DFT results

tetragonal PtCaGeSi2 (100) (#107) (d_slab = 8.5 Å) was studied in LDA (remark: doubtful), where its density of states within about 0.2 eV of the Fermi level equals 0.356 states/eV per atom.
Within r2SCAN, tetragonal Pt5Rh4 (100) (#139) (d_slab = 8.2 Å) is found to have a density of states within about 0.2 eV of the Fermi level of 1.784 states/eV per atom.
Neutral C in an interstitial position in tetragonal SnRh4Mg2Ge (#123) (supercell size: 32 atoms, reference: pure elements) was studied in HSE06 (remark: doubtful: it includes the strain energy of another functional's geometry), where its formation energy equals 3.66 eV.
A neutral Ir-on-Co antisite defect in cubic Co4IrNb (#216) (calculated in a cell of 24 atoms) was studied in PBEsol, where its density of states within about 0.4 eV of the Fermi level equals 1.393 states/eV per atom, its spin polarisation near the Fermi level equals -42.10 %, its net spin moment of the cell equals 18.09 μB and its largest spin moment on one atom equals 1.270 μB.
tetragonal Ga2PdRu (110) (#123) (d_slab = 8.6 Å) was studied in LDA, where its density of states within about 0.2 eV of the Fermi level equals 0.473 states/eV per atom.
hexagonal Zn3Ta (0001) (#194) (d_slab = 15.5 Å) was studied in optB86b-vdW, where its work function equals 4.41 eV.
Within PBEsol+DMFT, rhombohedral Co5Te6 (10-11) (#148) (d_slab = 5.4 Å) is found to have a largest lasting moment of a d shell in the paramagnet of 0.468 μB, a largest instantaneous moment of a d shell of 1.483 μB and a mass enhancement of the quasiparticles of 1.634.
Within r2SCAN+D3(BJ), a neutral S vacancy (site 2 of 5) in TiSn3S5Se3 (P1) (24-atom cell, from the pure elements) is found to have a formation energy of 1.65 eV.
tetragonal Cu2UGe2 (100) (#139) (d_slab = 6.0 Å) was studied in PBEsol+SOC, where its density of states within about 0.2 eV of the Fermi level equals 1.548 states/eV per atom, its largest spin moment on one atom equals 2.306 μB and its largest orbital moment on one atom, in size equals 3.131 μB.
Within PBEsol, tetragonal CrW8 (#139) is found to have a formation energy of 0.04 eV per atom.
trigonal Ga4NP2Sb (11-20) (#156) (d_slab = 3.8 Å) was studied in r2SCAN+D3(BJ)-ATM, where its calculated smallest direct gap equals 2.235 eV.
Within HSE06, Co replacing Ta in AlTa2C MAX phase (#194) (1 out of 16) is found to have a substitution energy of 3.20 eV.